{"formula": "ordered W0.5Mo0.5S2", "sg": "#187", "xc": "MACE-MPA-0+D3(BJ) (machine-learned potential)", "bulk modulus [GPa]": 72}
{"formula": "ordered Ga0.8Al0.2P", "sg": "#44", "xc": "GFN1-xTB (tight binding)", "bulk modulus [GPa]": 69}
{"formula": "ordered Sn0.5Si0.25Ge0.25O2", "sg": "#44", "xc": "PBEsol", "bulk modulus [GPa]": 209}
{"formula": "In3AlGa2P3As3", "sg": "#157", "xc": "GFN1-xTB (tight binding)", "bulk modulus [GPa]": 64}
{"formula": "WIrO4", "sg": "#65", "xc": "PET-MAD-S 1.6 (machine-learned potential)", "bulk modulus [GPa]": 257}
{"formula": "ordered Hf0.5Zr0.5Cl4", "sg": "#3", "xc": "PBE+D3(BJ)", "bulk modulus [GPa]": 12}
{"formula": "MnFeNi", "sg": "#156", "xc": "MACE-MPA-0 (machine-learned potential)", "bulk modulus [GPa]": 128}
{"formula": "TaMoN2", "sg": "#164", "xc": "PBE", "bulk modulus [GPa]": 337}
{"formula": "Hf3VSi4Ge4", "sg": "#21", "xc": "SevenNet-0 (machine-learned potential)", "bulk modulus [GPa]": 140}
{"formula": "c-Si", "xc": "PET-MAD-S 1.6 (machine-learned potential)", "bulk modulus [GPa]": 87, "experiment": "bulk modulus 98 GPa (isothermal)"}
{"formula": "Fe6AlInC2", "sg": "Fm-3m", "xc": "PBEsol", "remark": "doubtful", "bulk modulus [GPa]": 244}
{"formula": "In2Ga4N3As3", "sg": "#8", "xc": "PBEsol", "bulk modulus [GPa]": 77}
{"formula": "ordered Mg0.75Zn0.25O", "sg": "#221", "xc": "PET-OMat-S (machine-learned potential)", "bulk modulus [GPa]": 151}
{"formula": "RbBiO3", "sg": "#221", "xc": "LDA", "bulk modulus [GPa]": 95}
{"formula": "ordered Ta0.5Nb0.5N", "sg": "#25", "xc": "PBE", "bulk modulus [GPa]": 327}
{"formula": "ordered Ga0.5Al0.5Sb0.75As0.25", "sg": "#42", "xc": "PBEsol", "bulk modulus [GPa]": 57}